Simulation summary

We ran r2SCAN+rVV10 on RuMnAs (P-62m) and found that its modulus of elasticity in shear is 77 GPa and its Young's modulus of elasticity is 201 GPa.